LAK predicts that cubic perovskite potassium niobate (at 16 GPa) has a calculated bandgap energy of 2.19 eV.
hybrid DFT (HSE06) predicts that BiO6SbSr2 [R-3, rhombohedral] (at 12 GPa) has an a-axis length of 5.877 angstrom, a lattice parameter c of 13.73 angstrom, a density of 7.301 g cm⁻³, a mean nearest-neighbor separation of 2.085 angstrom, a shortest Sb–neighbor distance in the first coordination shell of 1.961 angstrom and a longest center-to-vertex distance in the Sb coordination polyhedron of 1.961 angstrom.
WC predicts that TaP (tantalum phosphide) [Cmcm, orthorhombic] (+2% biaxial strain in the (001) plane) has a 589 nm reflectivity of 49.66 %, an index of refraction at 589 nm of 3.564, an imaginary refractive index (589 nm) of 2.736, an index of refraction at 193 nm of 2.211 and an imaginary refractive index (193 nm) of 2.749.
DFT (LDA) gives Co8Ta3W [R3m, rhombohedral] (no spin) a calculated bandgap energy of 0.00 eV.
hybrid DFT (HSE06) predicts that Cd2Pb2S5Sn [I4mm, tetragonal] has a calculated bandgap energy of 0.65 eV.
DFT (PBEsol) gives MoSi4W [P4/nmm, tetragonal] a ΔEf of -0.53 eV atom⁻¹.
r2SCAN+D3(BJ) predicts that HfPtS4 [C2/m, monoclinic] has a volume per atom of 20.7 Å^3/atom.
MACE-MPA-0 (machine-learned potential) gives PdPt2Se6 [P-31c, trigonal] (remark: doubtful: it includes the strain energy of another functional's geometry) a relative energy vs. the P-31m ordering with 67% heteroatomic pairs of -1.676 meV/atom.
SCAN+rVV10 predicts that Nb3CrN4 [R-3m] (on the lattice of Hf3CrN4) (remark: doubtful) has a mean density of states in a window of roughly ±0.2 eV centred on EF of 0.437 states/eV per atom and a largest atomic spin magnetic moment of 2.587 μB.
DFT (PBEsol) predicts that BeCu2GeS4 [C2] (remark: doubtful: it relaxed to a cell whose proportions differ from the given one's by over 8%) has a median ħω of optical transitions of 4.696 eV.
DFT (PBEsol) gives Ag2Au2BaSe8Sn2Sr [P2, monoclinic] (-1% biaxial strain in the (001) plane) a volume per atom of 27.0 Å^3/atom.
hybrid DFT (HSE06) gives Al5Ga2P7 [R3m, rhombohedral] a volume per atom of 20.4 Å^3/atom.